Calculated properties

| Compound | Space group | System | Theory | Remark | Result | measured |
|---|---|---|---|---|---|---|
| brannerite-type CdV2O6 | C2/m, No. 12 | gap: HSE06, wavelength: 589, thickness: 500 | an independent-particle absorption spectrum (r2SCAN, shifted to HSE06's gap) | - | calculated absorption onset offset E_onset − Eg 0.08 eV; refractive index at 589 nm 2.42; birefringence value (Δn) at λ = 589 nm 0.271 | - |
| Li6CaCd2O6 | R-3 | - | r2SCAN meta-GGA | - | conduction-band effective mass 0.49 mₑ | - |
| tetragonal CaCdO2 | I41/amd, No. 141 | - | HSE06 hybrid DFT | - | formation enthalpy -2.04 eV/atom | - |
| NaInSi2O6 | C2/c | - | HSE06 hybrid DFT | - | calculated bandgap 5.66 eV | - |
| MgGa2I8 | C2/m | - | r2SCAN+rVV10 | - | highest Γ-point phonon frequency without LO–TO splitting 250 1/cm; strongest Raman mode frequency 143 1/cm; scattering efficiency S of the strongest band at Raman shifts above 50 cm⁻¹ 1403.3 10⁻⁹ per cm and steradian; combined scattering efficiency of all Raman peaks above 50 cm⁻¹ (longitudinal optical phonons omitted) 2846.2 10⁻⁹ per cm and steradian; area fraction of the most intense Raman band among all bands above 50 cm⁻¹ (excluding longitudinal modes) 49 % | - |
| Laves phase CsBi2 | Fd-3m | - | r2SCAN meta-GGA | - | V/N 39.0 Å³/atom | - |
| hexagonal Th3AlSi3H2 | P-62m, No. 189 | - | r2SCAN meta-GGA | - | electrical resistivity due to phonon scattering at room temperature in the direction of highest conductivity, calculated with r²SCAN 108.18 micro-ohm cm; ρ_max/ρ_min over crystal directions in r2SCAN 1.1; electrical resistivity due to phonon scattering at 77 K, calculated with Ziman's formula and the r2SCAN functional 17.13 micro-ohm cm; temperature coefficient of resistivity (TCR) due to electron-phonon scattering at room temperature 0.37 % per K; Drude momentum relaxation time at room temperature calculated with r²SCAN 10.0 fs; intraband plasma energy at the r2SCAN level 2.10 eV | - |
| tetragonal LaHoO2Te | P4/mmm, No. 123 | - | DFT (PBEsol) | 4f moments left out | net spin moment 0.00 μ_B/atom | - |
| hexagonal SrPdSb | P-6m2, No. 187 | - | r2SCAN meta-GGA | - | electrical resistivity due to phonon scattering at room temperature in the direction of highest conductivity, calculated with r²SCAN 15.40 micro-ohm cm; ρ_max/ρ_min over crystal directions in r2SCAN 5.46; electrical resistivity due to phonon scattering at 77 K, calculated with Ziman's formula and the r2SCAN functional 4.49 micro-ohm cm; temperature coefficient of the phonon-limited resistivity at room temperature in r2SCAN 0.34 % per K; Drude momentum relaxation time at room temperature calculated with r²SCAN 10.5 fs; intraband plasma energy at the r2SCAN level 4.68 eV | - |
| rhombohedral Mg3Ag12Cd3Al2 | R32, No. 155 | - | r2SCAN meta-GGA | - | crystal density 8.10 g/cm³; E_compound − E_competing phases 35 meV per atom; energy of cohesion 2.58 eV/atom; total density of states (TDOS) at EF 0.20 per eV per atom | - |
| monoclinic HgZnCr2O8 | C2/m, No. 12 | - | r2SCAN meta-GGA | - | V/N 13.4 Å³/atom | - |
| rhombohedral K2LiAlF6 | - | - | r2SCAN+rVV10 | - | crystal density 3.10 g/cm³; E_compound − E_competing phases 8 meV per atom; energy of cohesion 4.78 eV/atom | K2LiAlF6 (high-temperature form, P3m1): density = 2.996 g/cm³ (single crystal, directly measured density) |
| rhombohedral Sb2SeI | R-3m, No. 166 | - | rev-vdW-DF2 | - | V/N 32.5 Å³/atom | - |
| monoclinic LiAs | P21/c, No. 14 | - | HSE06 hybrid DFT | - | calculated bandgap 0.99 eV | - |
| rhombohedral K6(B3O6)(N3)3 | R32, No. 155 | - | HSE06 hybrid DFT | - | calculated direct gap Eg^dir 5.38 eV | - |
| monoclinic Rb2Si2O5 | C2/c, No. 15 | - | HSE06 hybrid DFT | - | calculated direct gap Eg^dir 5.93 eV | - |
| HgSeO2F | P21/c | - | r2SCAN+rVV10 | - | crystal density 5.65 g/cm³; E_compound − E_competing phases 61 meV per atom; energy of cohesion 2.95 eV/atom | - |
| rhombohedral TlScS2 | R-3m, No. 166 | - | r2SCAN+rVV10 | - | V/N 22.9 Å³/atom | - |
| Na5O2Cl | R3m | - | HSE06 hybrid DFT | - | calculated direct gap Eg^dir 2.59 eV | - |
| ThHf2B6 | P6/mmm | - | r2SCAN meta-GGA | - | net spin moment 0.00 μ_B/atom | - |
| tetragonal LiRuP | P4/nmm, No. 129 | - | linear response in PBEsol | - | electron-phonon coupling constant λ 0.23 | - |
| cubic LiHfRh2 | Fm-3m, No. 225 | - | r2SCAN meta-GGA | - | r2SCAN resistivity of a square wire of width 8 nm at room temperature 14.5 micro-ohm cm | - |
| Cs2Ge2Se5 | C2/c | temperature: 300 | r2SCAN+rVV10 | - | r2SCAN-BTE phonon thermal conductivity at room temperature, maximised over all directions 0.34 W/mK; isotopically pure average lattice thermal conductivity at room temperature (r2SCAN, BTE) 0.27 W/mK; relative weight of four-phonon processes in the scattering of heat-conducting phonons at room temperature (r2SCAN Boltzmann transport) 15 %; phonon mean free path at which the normalized cumulative κL reaches 0.5 (BTE with r2SCAN, T = 300 K) 11.4 nm | - |
| Sb2Se2S | P21/m | - | DFT (PBEsol) | - | net spin moment 0.00 μ_B/atom | - |
| orthorhombic ZnGa2SiN4 | Pmn21, No. 31 | - | evGW0 from r2SCAN | - | Eg^dir (evGW₀) 4.72 eV | - |
| TiCrB4 | Immm | - | r2SCAN meta-GGA | - | formation enthalpy -0.71 eV/atom | - |
| layered LiCoO2 | R-3m | - | r2SCAN meta-GGA | - | crystal density 5.12 g/cm³; E_compound − E_competing phases -53 meV per atom; energy of cohesion 4.75 eV/atom | density = 5.1 g/cm³ |
| orthorhombic Pt(CN)2 | Amm2, No. 38 | - | r2SCAN meta-GGA | - | formation enthalpy 0.20 eV/atom | - |
| CsRbPdC2 | P3m1 | - | r2SCAN+rVV10 | - | V/N 27.3 Å³/atom | - |
| rhombohedral Ti2CN | R-3m, No. 166 | - | DFT (PBEsol) | - | ρ(300 K) 11.8 micro-ohm cm | - |
| tetragonal ThRh2Si2 | I4/mmm, No. 139 | - | r2SCAN, for the best-conducting or the mean polarisation | - | lowest plasmon energy (best-conducting or mean polarization) 16.58 eV | - |
| tetragonal Ta2Pt2GaAl | P-4m2, No. 115 | - | HSE06, of the electrons alone, at long wavelengths | - | birefringence δ 0.007; real part of the refractive index 4.150 | - |